First-principles data

## baddeleyite-type hafnium oxide, scandium–carbon defect pair (Sc_Hf–C_O), charge +2, spin 1/2, on the O site with 3 Hf at a mean 2.08 Å, about C1 symmetry, nucleus: Hf with 6 O at 2.07 to 2.20 Å and 1 C at 2.29 Å, 2.29 Å from the atom with the most spin
HSE06 results
net spin on the atom (in its Voronoi cell): 0.100 electrons
net s spin on the atom (in its PAW sphere): 0.001 electrons
net p spin on the atom (in its PAW sphere): 0.006 electrons
net d spin on the atom (in its PAW sphere): 0.085 electrons

## 4H-SiC [P63mc], B on C's site next to Mg on Si's site, 4H polytype, charge -2, spin 1/2, on the quasi-cubic site of C and the quasi-cubic site of Si, about C3v symmetry, nucleus: Si with 4 C at 1.82 to 1.91 Å, 4.95 Å from the atom with the most spin, mean of 3 alike
HSE06 results
net spin on the atom (in its Voronoi cell): 0.005 electrons
net p spin on the atom (in its PAW sphere): 0.002 electrons
net d spin on the atom (in its PAW sphere): 0.001 electrons

## diamond cubic Si [Fd-3m], Sn on Si's site next to interstitial Cr, charge +1, spin 5/2, about C2v symmetry, nucleus: Si with 4 Si at 2.34 to 2.36 Å, 4.54 Å from the atom with the most spin, mean of 4 alike
HSE06 results
net spin on the atom (in its Voronoi cell): 0.008 electrons
net s spin on the atom (in its PAW sphere): 0.001 electrons
net p spin on the atom (in its PAW sphere): 0.001 electrons
net d spin on the atom (in its PAW sphere): 0.001 electrons

## HZO (HfZrO4) [Pc], tungsten–lanthanum defect pair (W_Hf–La_Zr), polar orthorhombic phase, Hf and Zr in alternate (001) planes, charge -1, spin 1, about C1 symmetry, nucleus: Zr with 7 O at 2.04 to 2.25 Å, 3.43 Å from the atom with the most spin
PBEsol on HSE06 geometries results
net spin on the atom (in its Voronoi cell): 0.010 electrons

## cubic yttrium oxide [Ia-3], hydrogen–silicon defect pair (H_i–Si_Y), charge +1, spin 1/2, on the Y site with 6 O at a mean 2.28 Å, about C1 symmetry, nucleus: Y with 6 O at 2.22 to 2.34 Å, 3.57 Å from the atom with the most spin
r2SCAN on HSE06 geometries results
remark: this charge is never the stable one
net spin on the atom (in its Voronoi cell): 0.008 electrons